Compound & Space group & Functional & Remark & Result & experiment \\
\hline
Rh5Ga3 & Pbam & DFT (PBE) & - & net moment 0.00 μB per atom & - \\
TiICl$_2$ & C2/m & r²SCAN+U+rVV10 & the magnetic order is undecided & lead of parallel spins over the best other order 0.0 meV per magnetic atom & - \\
GeAs$_2$Te$_4$ & C2/m & vdW-DF3-opt2 & - & energy of formation -0.03 eV per atom & - \\
VOCl2 & Imm2 & r2SCAN meta-GGA & - & density 2.91 g/cm³; energy above competing phases -41 meV/atom; cohesive energy 4.46 eV/atom & VOCl2 (Immm): density = 2.88 g/cm³ (293 K, pycnometry) \\